Computed values

1. Hf3GeN2 (P63/mmc): r2SCAN+rVV10 N(E) within ~0.4 eV of E<sub>F</sub> 0.294 states/eV per atom